Simulation summary

When the reaction Ta((CH3)3CN)(N(CH3)2)2(NH2)* → Ta((CH3)3CN)(N(CH3)2)2(NH)* + H* on N-terminated ε-TaN(10-11) is calculated with rev-vdW-DF2 (remark: this method puts whole depositions too far uphill), the reaction energy (each species adsorbed separately) is -1.03 eV. We ran optB88-vdW//rev-vdW-DF2 on the MoO2Cl2 + H → MoO2Cl + HCl reaction with all species adsorbed on Mo(110) (remark: this method puts whole depositions too far uphill) and found that its reaction energy (each species adsorbed separately) is 2.06 eV. We ran optB88-vdW//r²SCAN+rVV10 on the reaction MoF6 → MoF5* + F* at a full inhibitor layer of acetic acid (bound by AcOH + OH* → C2H3O2* + H2O; 5.4 per nm²), less one molecule per cell, on non-crystalline Al2O3 with 7.2 surface OH groups per square nanometer (simulation cell cross-section 1.11 nm²) (remark: not checked against measurements; one patch of a glass that a learned potential made; other bonds change too; the reference layer relaxed to a lower form; the slab has a lower form) and found that its reaction energy (from the separated reactants to the adsorbed products) is 0.75 eV. We ran RPBE//r²SCAN+rVV10 on the reaction SiH3(NiPr2) → C6H16NSi* + H* (by C-H scission; SiH3(NiPr2) = (diisopropylamino)silane) on Cu(111) (clean surface) (simulation cell cross-section 0.88 nm²) (remark: not checked against measurements) and found that its reaction energy (from the separated reactants to the adsorbed products) is 1.73 eV. When the reaction Ru(tmm)(CO)3 → C7H5O3Ru* + H* (by C-H scission; Ru(tmm)(CO)3 = tricarbonyl(trimethylenemethane)ruthenium) at a full inhibitor layer of trimethylamine (bound by NMe3 → C3H8N* + ½ H2; 3.2 per nm²), less one molecule per cell, on Ru(0001) (clean surface) (simulation cell cross-section 1.57 nm²) is calculated with r²SCAN+rVV10 (remark: not checked against measurements; other bonds change too), the reaction energy (from the separated reactants to the adsorbed products) is -3.78 eV. We ran rev-vdW-DF2//r²SCAN+rVV10 on the reaction Ru(PhEt)(Et-chd) → Ru(PhEt)* + Et-chd (Ru(PhEt)(Et-chd) = (1-ethyl-1,4-cyclohexadiene)(ethylbenzene)ruthenium) at a full inhibitor layer of (dimethylamino)trimethylsilane (bound by SiMe3(NMe2) + H* → SiC3H9* + C2H7N; 2.8 per nm²), less one molecule per cell, on non-crystalline SiO2 with 4.1 surface OH groups per square nanometer (simulation cell cross-section 1.45 nm²) (remark: not checked against measurements; a spectator ligand has slipped on or left its metal; one patch of a glass that a learned potential made; the slab has a lower form) and found that its reaction energy (from the separated reactants to the separated products) is 2.22 eV. We ran optB88-vdW//rev-vdW-DF2 on the reaction CH3C(CH2)CH3* → CH3C(CH2)CH2* + H* on Si-terminated Mo3Si(110) (remark: not checked against measurements) and found that its reaction energy (each species adsorbed separately) is 0.09 eV. When the reaction Al(CH3)3* + RuCl2(CO)3* → Al(CH3)3Cl* + RuCl(CO)3* on the Al-terminated RuAl(100) surface is calculated with rev-vdW-DF2 (remark: this method puts whole depositions too far uphill; an adsorbate has partly split), the reaction energy (each species adsorbed separately) is -0.69 eV.